Simulation summary

* Ni₂CoHf₃Si₃ in No. 156: HSE06 hybrid DFT mean density of states in a window of roughly ±0.2 eV centred on EF 0.345 states/eV per atom
* PdPt₄MgSb in No. 123, (001) in-plane biaxial strain of -0.75%: HSE06 hybrid DFT mean density of states in a window of roughly ±0.2 eV centred on EF 0.242 states/eV per atom
* Al₂NiCo₂Ru in No. 156: r2SCAN meta-GGA mean density of states in a window of roughly ±0.2 eV centred on EF 0.585 states/eV per atom, spin polarization P close to the Fermi level -43.41 %, largest on-site spin moment 1.242 μB
* In3BN4 in P-6m2: DFT (PBEsol) mean density of states in a window of roughly ±0.2 eV centred on EF 0.232 states/eV per atom